First-principles data

Crystal; Space group; Functional; Remark; Result
Sc6In2O; P-3m1; DFT-r2SCAN; -; "D_calc 4.72 g/cm³; energy above the convex hull of competing phases -5 meV atom⁻¹; cohesive energy 4.60 eV atom⁻¹; total density of states (TDOS) at EF 0.53 per eV per atom"
Fm3̄m CaF₂(111)/P2₁/m TiS₃(001) heterostructure, coincidence cell 2; -; r2SCAN+rVV10 with HSE06 band edges; -; "Ev(film) - Ev(substrate) -3.50 eV; Ec(film) - Ec(substrate) 4.90 eV"
I4̄2d CuAlSe₂(103) deposited on I4̄2d CuInSe₂(103); -; r2SCAN+rVV10; -; "work of separation 1.50 J m-2; minimum atom–atom distance between film and substrate 2.40 Å; interface dipole barrier 0.00197 eV"
I4/mcm Ta₂B(001) deposited on F4̄3m BeTe(100); -; r2SCAN+rVV10; -; "minimum atom–atom distance between film and substrate 2.05 Å; interface dipole barrier -0.523 eV"
Fm3̄m RbBr(100) deposited on R3̄m RbLaO₂(101̄4); -; r2SCAN+rVV10; -; "work of separation 0.268 J m-2; minimum atom–atom distance between film and substrate 2.94 Å; interface dipole barrier -0.0329 eV"
Fm3̄m Ca(111) deposited on Fd3̄m YNi₂(111); -; r2SCAN+rVV10; -; minimum atom–atom distance between film and substrate 2.81 Å
AlₓGa₁₋ₓAs (x = 0.125)/InₓAl₁₋ₓP (x = 0.125) heterojunction, coherently strained to (001)-oriented GaAs; -; HSE06 + SOC; -; "Ec(second layer) - Ec(first layer) -0.268 eV; Ev(first layer) - Ev(second layer) 0.778 eV; calculated Eg(first layer) 1.44 eV; calculated Eg(second layer) 1.95 eV"
Fm3̄m Au(111) deposited on Pna2₁ ZnSiN₂(120); -; r2SCAN+rVV10; -; "minimum atom–atom distance between film and substrate 2.15 Å; interface dipole barrier 0.130 eV"
R-3m Bi(0001) on R-3m Sb(0001); -; r2SCAN+rVV10; -; "work of separation 0.526 J m-2; minimum atom–atom distance between film and substrate 3.47 Å; work function of the film minus that of the substrate -0.437 eV"
Fm-3m ThN(110) on P63mc GaN(11-20), fit 3; -; r2SCAN+rVV10; -; "minimum atom–atom distance between film and substrate 2.09 Å; interface dipole barrier -1.18 eV"
Pm-3m RbMnF3(110) on P21/c As2Se3(010); -; r2SCAN+rVV10 with HSE06 band edges; -; "Ev(film) - Ev(substrate) -0.918 eV; Ec(film) - Ec(substrate) 2.60 eV"
Fm3̄m Ag(111) deposited on I4̄2d CuAlS₂(110); -; r2SCAN+rVV10; this method failed a lab check: work of separation; work of separation 0.895 J m-2
P4₂/mnm MgF₂(110) deposited on Fm3̄m PbS(110), coincidence cell 3; -; r2SCAN+rVV10; -; "work of separation 0.326 J m-2; minimum atom–atom distance between film and substrate 2.62 Å; interface dipole barrier 0.565 eV"
Pnma YF₃(010) deposited on P4₂/mnm TiO₂(110); -; r2SCAN+rVV10; -; "work of separation 0.839 J m-2; minimum atom–atom distance between film and substrate 1.96 Å; interface dipole barrier -0.598 eV"
P6₃/mmc Ru(0001) deposited on P6/mmm YSi₂(112̄0); -; r2SCAN+rVV10; -; "work of separation 3.60 J m-2; minimum atom–atom distance between film and substrate 2.38 Å; work function of the film minus that of the substrate 1.36 eV"
Ta₂Nb₄SnC₂P₃; P6̄m2, No. 187; DFT-r2SCAN; -; cell volume per atom 15 A^3/atom
ZrGe₂/InGaAs₂(001); -; r2SCAN with HSE06 band edges; "this method failed a lab check: a barrier's change between two contacts on one III–V crystal; this method failed a lab check: a barrier's change between two nitrides or other such compounds on Si or Ge"; "n-type Schottky barrier height -0.114 eV; p-type Schottky barrier height 0.632 eV"
C2/c Ta₂O₅(100) deposited on C2/m ZnV₂O₆(001); -; r2SCAN+rVV10; -; "work of separation 1.11 J m-2; minimum atom–atom distance between film and substrate 1.92 Å; interface dipole barrier 1.61 eV"
Co3Si6H; P-3m1; DFT-r2SCAN; -; B0 182 GPa
P6₃/mmc BN(0001)/F4̄3m BeS(111)A heterostructure, coincidence cell 2; -; r2SCAN+rVV10 with HSE06 band edges; -; "Ev(film) - Ev(substrate) -1.06 eV; Ec(film) - Ec(substrate) 0.379 eV"
F-43m ZnTe(110) on F-43m ScPdSb(110); -; r2SCAN+rVV10 with HSE06 band edges; -; "Ev(film) - Ev(substrate) -1.43 eV; Ec(film) - Ec(substrate) 0.205 eV"
P3̄m1 MgI₂(011̄1)/R3̄m RbSmSe₂(101̄4) heterostructure, coincidence cell 4; -; r2SCAN+rVV10 with HSE06 band edges; 4f levels left out; "Ev(film) - Ev(substrate) -0.861 eV; Ec(film) - Ec(substrate) 0.766 eV"
Pm3̄m CsBr(110) deposited on Pnma SnSe(100); -; r2SCAN+rVV10; -; "work of separation 0.309 J m-2; minimum atom–atom distance between film and substrate 3.36 Å; interface dipole barrier -0.705 eV"
Mo(110) on an YAlO₃(001) (orthorhombic perovskite structure) substrate; -; r2SCAN+rVV10; this method failed a lab check: a work of adhesion's change between two substrates; "work of separation 1.94 J m-2; min(W_sep, 2γ_metal) 1.94 J m-2; angle of contact 115 degrees"